Crystal  Space group  System  Theory  Remark  Result
Ag2HfF6  P-62m, hexagonal  scandium substituting for hafnium (Sc_{Hf})  r2SCAN with HSE06 band edges  further charges may be stable  acceptor ionization energy (0/1−) 1.88 eV; E_CBM - E(0/1−) 2.69 eV
TeO2  Fdd2, orthorhombic  hydrogen at an interstitial site (H_{i})  HSE06 hybrid DFT  -  E(1+/1−) - E_VBM 3.03 eV; E_CBM - E(1+/1−) 1.37 eV